C₈H₁₀N₂O₄ (P-1); r2SCAN+rVV10; hole mass (at 6° from [11−1]) 5.7 m_e; hole mass (at 11° from [1−1−1]) 8.9 m_e